According to r2SCAN, orthorhombic Fe$_{3}$Co (Cmmm) has a √⟨u²⟩ per Cartesian component for Fe at 298 K of 0.060 Å and a √⟨u²⟩ per Cartesian component for Co at 298 K of 0.059 Å.
According to PBEsol, Rh2MnAl (Fm-3m) has an intrinsic resistivity at 300 K of 21.0 μΩ cm.
According to r²SCAN+rVV10, monoclinic Sr$_{2}$CaSnSe$_{4}$ (P2/m) (T/K = 600) has a cubic-to-harmonic force ratio in percent at classical thermal displacements of 28, a four-phonon percentage of the total scattering rate of heat-carrying phonons of 25 and a percent of lattice heat conduction due to interband phonon tunneling of 27.
At the r²SCAN+rVV10 and r²SCAN level, monoclinic Ba$_{2}$CaAl$_{2}$P$_{4}$ (C2/m) shows an effective longitudinal optical phonon frequency of 33 meV.
According to r²SCAN+rVV10, trigonal Ca$_{3}$Te$_{2}$S (P-3m1) (T/K = 300) has a median free path of the heat carriers of 32 nm, a median speed of heat-carrying phonons of 2.1 km s⁻¹ and a median phonon lifetime (heat-carrying modes) of 15 ps.
At the r2SCAN level, monoclinic SrBON (P2$_{1}$/c) shows a F$_{vib}$(50 K) of 96 meV per atom, a F$_{vib}$(100 K) of 94 meV per atom, a F$_{vib}$(200 K) of 86 meV per atom, a F$_{vib}$(298 K) of 71 meV per atom, a F$_{vib}$(600 K) of -5 meV per atom and a F$_{vib}$(1000 K) of -156 meV per atom.
At the r²SCAN+U level, rhombohedral Mn$_{3}$CrO$_{6}$ (R-3) shows a √⟨u²⟩ per Cartesian component for Mn at 0 K of 0.039 Å, a √⟨u²⟩ per Cartesian component for Cr at 0 K of 0.035 Å and a √⟨u²⟩ per Cartesian component for O at 0 K of 0.053 Å.
According to HSE06, Pb₂SmAl₃O₈ (lead samarium aluminum oxide) (Pn3̄m, No. 224) has an optical permittivity ε$_{opt}$ of 3.48, a refr. index of 1.86, a double refraction of 0.000, a normal-incidence reflectance below the band gap of 0.091 and an electronic polarizability α$_{e}$ of 23.2 Å³ per formula unit.
According to PBEsol with spin–orbit coupling, tetragonal Pt$_{5}$SnP (P4/mmm) has an intrinsic resistivity at 300 K of 39.0 μΩ cm.
According to r²SCAN and r²SCAN+rVV10, β-K$_{2}$Hg$_{3}$Ge$_{2}$S$_{8}$ has a refractive index for polarisation parallel to the b-axis of 2.112, an index of refraction (polarization at polar angle 41° from z, azimuth 180° from x) of 2.254 and an index of refraction (polarization at polar angle 49° from z, azimuth 0° from x) of 2.395.
At the r²SCAN+U and HSE06 level, triclinic SrVMoO$_{6}$ (P1) (remark: signs depend on the cell's orientation) shows an e31 coefficient of 0.21 C m⁻², an e32 coefficient of 0.06 C m⁻², an e33 coefficient of -0.03 C m⁻², an e34 coefficient of -0.01 C m⁻², an e35 coefficient of -0.01 C m⁻² and an e36 coefficient of -0.02 C m⁻².
According to r²SCAN+U, monoclinic Mg$_{2}$NiNb$_{2}$O$_{8}$ (C2/c) (T/K = 600) has a cubic-to-harmonic force ratio in percent at classical thermal displacements of 20, a four-phonon percentage of the total scattering rate of heat-carrying phonons of 12 and a percent of lattice heat conduction due to interband phonon tunneling of 28.
At the HSE06 level, tetragonal BaMoO$_{4}$ shows an optical permittivity ε$_{opt}$ of 3.25, a refr. index of 1.80, a double refraction of 0.007, a normal-incidence reflectance below the band gap of 0.082 and an electronic polarizability α$_{e}$ of 10.3 Å³ per formula unit.
According to r2SCAN, triclinic K$_{2}$Mg(H$_{2}$P$_{2}$O$_{7}$)$_{2}$·2H$_{2}$O (P-1) has a total (electronic + ionic) dielectric constant of 5.5.
According to HSE06, DyIr3B2 (P6/mmm) has an intrinsic Seebeck coefficient at 300 K with DOS scattering of -10 μV K⁻¹, an intrinsic Seebeck coefficient at 600 K with DOS scattering of -18 μV K⁻¹ and an intrinsic Seebeck coefficient at 900 K with DOS scattering of -22 μV K⁻¹.
At the r2SCAN level, HoAlO3 (Pnma) shows an effective longitudinal optical phonon frequency of 78 meV.